According to DFT (r2SCAN), an In atom (neighbours O at 2.06, 2.13, 2.13, 2.24 and 2.33 Å; nearest metal In at 3.22 Å; 2.09 Å from the defect) at an O vacancy (charge +1; the missing O was bonded to 2 In, 1 Ga and 1 Zn; nearest metals In at 1.8 Å, In at 2.1 Å, Ga at 2.1 Å, Zn at 2.7 Å and In at 3.1 Å) in non-crystalline InGaZnO₄ (remark: not checked against measurements; a learned potential made the glass; this method's Ga and In couplings were 30 to 70% too small in two measured radicals; the isotropic part lacks core polarization) has an isotropic part of the ¹¹⁵In hyperfine tensor of 1235 MHz, a ¹¹⁵In hyperfine interaction along the principal axis of weakest coupling of 1196 MHz, an intermediate-magnitude principal value of the ¹¹⁵In hyperfine tensor of 1200 MHz and a largest-magnitude principal value of the ¹¹⁵In hyperfine tensor of 1309 MHz.